Calculations on TaBeB in P63/mmc with r2SCAN yield an electron-phonon resistivity at 300 K of 10 μΩ·cm. With HSE06, we obtain for CsHf2O3(OH)3 in R3 a calculated band gap of 5.1 eV. Calculations on CaPd2In in Fm-3m with PBE yield a net spin moment of 0.0 μB/atom. With HSE06, we obtain for BS2 (boron disulfide) in P21/c a calculated band gap of 3.4 eV. With r2SCAN+rVV10, we obtain for GaGe2Te3 in P3m1 a net spin moment of 0.0 μB/atom. Calculations on SrMg2Au4 in I4/mmm with r2SCAN yield a net spin moment of 0.0 μB/atom. Calculations on ScBe5 in P6/mmm with r2SCAN yield a net spin moment of 0.0 μB/atom. With r2SCAN, we obtain for Rb2(N3)I in P4/mbm an ε∞ of 2.80. Calculations on GaTeI in Pnnm with r2SCAN+D4, averaged at 300 K yield an average effective mass of holes of 0.87 m0. Calculations on YbCdGe in P-62m with r2SCAN yield a ΔEf of -0.6 eV per atom. Calculations on Li3Sc3Ge2As in P-62m with PBEsol yield an electron-phonon-coupling-weighted log-average phonon energy of 14.8 meV, a defect-free London length λL of 117 nm, a clean-limit coherence length of 28 nm, a superconducting gap variation over the Fermi surface of 50 % and a λ⟨ω²⟩ of 337 meV². Calculations on HfO(ClO2)2 in I212121 with r2SCAN yield a net spin moment of 0.0 μB/atom. Calculations on ScOCl in Pmmn with HSE06, on the structure from r2SCAN, of the electrons alone, at long wavelengths yield a HSE06 birefringence of 0.174 and a refractive index from the HSE06 hybrid functional of 1.776. Calculations on ZnInPS in Pmn21 with a calculation of effective masses (r2SCAN on HSE06's structure, without spin-orbit coupling) yield a minimum eigenvalue of the hole effective-mass tensor of 0.17 m0, a hole effective mass in the heaviest direction of 15.47 m0, a splitting between the top two valence bands at the VBM of 0.95 eV, a smallest splitting between the lowest and next conduction bands near the conduction band minimum of 0.85 eV, a minimum splitting between the top two valence bands near the VBM of 0.25 eV and a r2SCAN mean effective mass m* of the heavier carrier type of 0.42 m0. Calculations on RhIrAl2 in P4/mmm with r2SCAN yield a V/N of 13 Å³ per atom. Calculations on Zn3PoBr4 in Cm with r2SCAN+rVV10 yield a ΔEf of -0.8 eV per atom. With r2SCAN, we obtain for Mg2ScO2N in I4/mmm a ΔEf of -2.6 eV per atom. With PBEsol, of the electrons alone, at long wavelengths, we obtain for Al2VO4(PO4) in P1 a refractive index (RI) of 1.629 and a refractive index anisotropy (Δn) of 0.060. Calculations on CsCd4As2I3 in C2 with r2SCAN+rVV10, averaged at 300 K yield an average effective mass of holes of 0.94 m0. With r2SCAN+rVV10, we obtain for PbZrCl2 in P-6m2 a calculated density of 5.82 g/cc, a cohesive energy per atom of 4.31 eV per atom and an electronic density of states at the Fermi level N(EF) of 0.223 per eV per atom. Calculations on K2Ti5C3O4 in R-3m with r2SCAN yield a line resistivity at 8 nm linewidth and 300 K (square cross-section, r2SCAN) of 28.6 μΩ·cm. Calculations on PbBr2 in P-3 with r2SCAN yield a net spin moment of 0.0 μB/atom. Calculations on KMoAsO6 in P312 with HSE06 yield a calculated band gap of 2.9 eV. Calculations on Mg2InGa in Pmmm with r2SCAN yield a flat-surface solar absorptance of 17 %, a LSPR quality factor −ε′/ε″ (λ = 250 nm) of 3.73, a R(250 nm) of 84 % and a daylight transmittance at a film thickness of 10 nm of 13 %. Calculations on Pr2Ta2O7Cl2 in C2/m with r2SCAN (remark: without LO-TO splitting) yield a maximum zone-center phonon frequency (no LO-TO splitting) of 852 cm-1. With PBEsol, we obtain for LiSc2O3 in I41/amd a V/N of 10 Å³ per atom. With r2SCAN+rVV10, we obtain for KLaO2 in P4/nmm a static dielectric constant of 8. With r2SCAN, we obtain for TiNb2Ga in P42/mmc a calculated band gap of 0.0 eV. Calculations on Ni6Ga2C in Fm-3m with r2SCAN, for the best-conducting or the mean polarisation yield a first plasmon energy Ep (best-conducting or mean polarisation) of 9.67 eV. Calculations on Li2Mg2In in I4/m with r2SCAN yield a calculated density of 3.00 g/cc, a signed distance to the hull of all other phases (positive above) of 36 meV/atom and an electronic density of states at the Fermi level N(EF) of 0.27 per eV per atom. Calculations on ScTc3C in Pm-3m (wavelength: 450, thickness: 10) with PBEsol, from the optical spectrum yield a plasma frequency ωp of the free electrons of 5.01 eV. Calculations on PtGaAl in P42/mmc with r2SCAN yield a net spin moment of 0.0 μB/atom.